First-principles data

Na4CaTeI4 (space group I4/mmm) by r²SCAN → net spin moment 0.00 μB/atom